compound  space group  case  theory  remark  result
Ge2As2Te5  P-3m1  gold atom occupying a germanium lattice site, 1 out of 8  rev-vdW-DF2  -  substitution energy E_sub 0.25 eV
Na2H4BO4Cl  P4/nmm  Se substituting for Cl, 1 in 4  HSE06  -  calculated largest spacing between adjacent energy levels near the Fermi level 4.395 eV; calculated energy gap between occupied and unoccupied states 0.925 eV; M_tot per cell 1 μ_B; maximum local spin moment 0.518 μ_B
Hf6NiSe2  P31m  neutral Ni interstitial, 27-atom cell  r²SCAN  -  DOS within ~0.4 eV of EF 0.598 states/eV per atom
AgIn2Se3I  P1  -  PET-MAD-S 1.6 (machine-learned potential)  -  volume 31.3 A^3/atom
K3NaH4S4  P1  -  PBEsol  -  median optical excitation energy 7.697 eV; energy relative to the composition-weighted average of KHS and NaHS in their Pmc21 forms 4.716 meV atom⁻¹
Ga2ScAlO6  R3  -  PBEsol  -  volume 9.9 A^3/atom
PdNiGe  P-62m  (10-10) slab, film thickness 16.1 Å  r2SCAN+rVV10  doubtful: it includes the strain energy of another functional's geometry  surface energy γ 1.92 J/m^2
InAl2P2As  I-4m2  (100) slab, film thickness 6.0 Å  BEEF-vdW  -  ionization potential (IP) 5.61 eV
LaZn3In  C2/m  cadmium atom occupying a zinc lattice site (4-fold site), 1 out of 18  vdW-DF2  -  DOS within ~0.4 eV of EF 0.490 states/eV per atom
Ba2Au5Ge3  P-4m2  -  HSE12s  -  DOS within ~0.4 eV of EF 0.292 states/eV per atom
La2NiGa10  I4/mmm  neutral missing gallium atom (site 3 of 4), 26-atom supercell  HSE03  -  DOS within ~0.4 eV of EF 0.259 states/eV per atom
Ir2Cu2SO5  Cm  -  PBEsol+DMFT  -  largest long-lived d-shell local moment in the paramagnetic state 0.007 μ_B; largest unscreened (instantaneous) d-shell local moment 0.308 μ_B; QP mass enhancement 1.001